HSE06-D3(BJ)//r2SCAN+rVV10 predicts that the etch step (*O)2Si(OH)2 + HF(g) + NH3(g) → (*O)SiF(OH)2 + *OH + NH3(g) (HF breaking the Si-O back bond, with NH3 as the proton's relay) on α-quartz SiO2(0001) with 9.7 geminal silanols per nm² (1.44 nm² cell) (remark: not checked against measurements) has a total co-adsorption energy of the two molecules in the initial state, negative for binding of -1.19 eV, an energy of the separated products relative to the separated reactants of 0.59 eV, a reaction energy from the separated reactants to the separated products, at the best site found of -0.14 eV and an energy of reaction from the isolated reactants to the adsorbed products, without desorption of 0.04 eV.

r2SCAN+rVV10 gives the etch step (*Si)SiH2Cl + HF(g) + H2O(g) → *SiH + H2O(g) + SiH2ClF(g) (HF breaking the last Si-Si back bond, with H2O as the proton's relay) on Si(111), with one H on each top Si atom (1.15 nm² cell) (remark: not checked against measurements) an energy change on co-adsorbing the two unreacted molecules (negative means bound) of -0.73 eV, an E_rxn (non-interacting products minus non-interacting reactants) of -1.10 eV, a ΔE_rxn from isolated reactants to adsorbed products (before desorption) of -1.51 eV and a desorption energy E_des of both gas-phase products of 0.41 eV.

r2SCAN+rVV10 gives the etch step (*N)SiF3 + HF(g) + NH3(g) → *NH + NH3(g) + SiF4(g) (HF breaking the last Si-N back bond, with NH3 as the proton's relay; once the site has reacted with 2 HF) on amorphous Si3N4 with F and NH surface densities of 4.3 and 4.3 nm⁻², respectively (four-coordinate Si site, Si-F = 1.57/1.58/1.58 Å and Si-N = 1.67 Å in the initial state, 1.67 Å bond dissociates, 1.16 nm² periodic cell) (remark: not checked against measurements; one patch of a glass that a learned potential made; one site of one small amorphous model; the surface is metastable, as it has a lower form) an energy change on co-adsorbing the two unreacted molecules (negative means bound) of -1.39 eV.

HSE06-D3(BJ)//r2SCAN+rVV10 gives the etch step (*Ge)2GeF2 + HF(g) + H2O(g) → (*Ge)GeF3 + *GeH + H2O(g) (HF breaking the Ge-Ge back bond, with H2O as the proton's relay; once the site has reacted with 1 HF) on Ge(100)-(2×1), with one H on each dimer atom (1.28 nm² cell) (remark: not checked against measurements) an energy change on co-adsorbing the two unreacted molecules (negative means bound) of -0.87 eV, an E_rxn (non-interacting products minus non-interacting reactants) of 0.06 eV, a ΔE_rxn from isolated reactants to adsorbed products (before desorption) of -0.26 eV and a desorption energy of the gas-phase product of 0.32 eV.